Calculated properties

Compound, Space group, Theory, Remark, top zone-centre optical mode [cm⁻¹]
BaAs2P, C2/m, PBEsol, without LO-TO splitting, 421